Crystal & System & Theory & Remark & Result \\
\hline
AlCl3 adsorbed on bare rutile TiO2(110) & coverage 0.87 per nm², intact & rev-vdW-DF2//r2SCAN+rVV10 & not checked against measurements; depends on the slab's thickness & adsorption energy (against half a free Al2Cl6 molecule) -1.61 eV \\
gaseous ZrCp⁻ & anion of: (cyclopentadienyl)zirconium & ωB97M-V//ωB97X-D3(BJ) & spin-contaminated & ground-state spin multiplicity 3 \\
gas-phase bond fission of AlH(SH) yielding Al(SH) + H & - & PBE0-D3(BJ)//ωB97X-D3(BJ) & not checked against measurements & bond dissociation energy at 0 K 1.82 eV \\
organosilicate glass (SiCOH) with two methyl groups to three Si (modelled as Si27C18O45H54) & one NO molecule, at one cell's lowest site, centred 2.84 Å from the nearest atom of the undisturbed glass, closest contact N to H 2.65 Å & PBE0-D3(BJ) on r2SCAN+rVV10 geometries & not checked against measurements; the glass is a bond-switching model; the search can miss sites where the gas takes an electron or reacts & solution energy (from the free gas, negative if bound) -0.26 eV \\
scission of surface-bound Ru(CH3)Cl3 into surface-bound RuCl3 and CH3 on Ru(0001) & - & harmonic transition-state theory on rev-vdW-DF2 & this method missed its lab check on barriers; further bonds break past the saddle & log10 of the forward rate constant in s⁻¹ (200 °C) 8.7; log10 of the forward rate constant in s⁻¹ (300 °C) 9.5; log10 of the forward rate constant in s⁻¹ (400 °C) 10.1; log10 of the backward rate constant in s⁻¹ (300 °C, per site at unit coverages) 8.7 \\
gas-phase dissociative ionization e⁻ + InHEt → InH⁺ + C2H5 + 2 e⁻ & - & r2SCAN-D4//ωB97X-D3(BJ) & not checked against measurements & thermochemical threshold energy at 0 K 8.76 eV \\
unsupported (001) nanosheet comprising 6 cationic layers of orthorhombic Pca21-Hf$_{0.5}$Zr$_{0.5}$O$_{2}$ & polar axis c, Hf and Zr in alternate planes, with 1 × (3 O replaced by 2 N) on each face per 26 Å² cell, faces named by its polarization as cut & PBEsol on r2SCAN+rVV10 geometries & not checked against measurements; the film left that phase as it relaxed, and what it became depends on the search; rough, as the bare film leaves this phase & energy change from the bare film (per 3 O replaced by 2 N, taking up NH3 and giving off H2O, negative if favorable) 4.995 eV \\
amorphous Al2O3 with 7.2 F per nm² & ligand transfer F* + TiCl4 → Cl* + TiFCl3, which hands Cl to a top Al atom (originally bonded to 2 O and 2 F), 1.11 nm² cell & transition-state theory on RPBE//r2SCAN+rVV10 & r2SCAN+rVV10 missed its lab check on barriers; a higher saddle may lie on the way; a lower path may exist; much of the barrier may be the way back from a partly reacted state; one patch of a glass that a learned potential made; the products lie above the transition state; the surface is metastable, as it has a lower form; this method's largest rise lies between other states & log10 of the rate of crossing the barrier in s⁻¹ (from the gas at 1 Torr, per free site, 150 °C) -8.3; log10 of the rate of crossing the barrier in s⁻¹ (from the gas at 1 Torr, per free site, 250 °C) -6.7; log10 of the rate of crossing the barrier in s⁻¹ (from the gas at 1 Torr, per free site, 350 °C) -5.6 \\
1.3×10²¹ cm⁻³ As-doped SiC (polytype 4H, P63mc, Si-site dopant fraction 2.78%) & periodic array of neutral dopants, site beside 4 C (quasi-cubic), at the undoped r2SCAN lattice, site symmetry 3m, no spin-orbit coupling & HSE06 on r2SCAN geometries & this method missed its lab check; another form is close in energy, and other methods may prefer it & optical effective mass (undoped host with as many electrons in rigid bands) 0.433 m_e; unscreened plasma energy (undoped host with as many electrons in rigid bands) 2.07 eV \\
boron-doped wurtzite GaN (4.17% of cation sites) & (0001) film at +2% biaxial strain, one quasi-random Ga46B2N48 cell, single domain & DFT-PBEsol & the same calculation in r2SCAN+rVV10 missed its lab check & piezoelectric constant d33,f of a clamped film (along its normal) 2.71 pm/V \\
clean tungsten (110) surface & phenol adsorbed, 1.13 nm² cell & r2SCAN+rVV10 & - & molecular adsorption energy (negative if bound) -3.15 eV \\
Mo(110) + 3.6 F nm⁻² (terrace) & etch step *MoF2 + *F → MoF3(g) (the Mo is an adatom, and takes F from the terrace), 1.12 nm² cell & r2SCAN+rVV10 & not checked against measurements; a structure isn't fully relaxed & reaction energy (to the adsorbed products, before desorption) 0.74 eV \\